Calculated properties

dried a-SiO2 with strained, exposed Si atoms and 1.4 free OH groups per nm², C atom (bonded to 2 H, O and C) of intact adsorbed EtOH, 0.69 nm⁻² coverage by HSE06 ΔSCF on r2SCAN+rVV10 geometries (remark: its lab check passed, but had no case like this; one small patch, and a learned potential made the glass; the surface is metastable, as it has a lower form) → C 1s XPS peak position on a binding-energy scale zeroed at the adsorbate-free surface's vacuum level and calibrated with one measured line 293.69 eV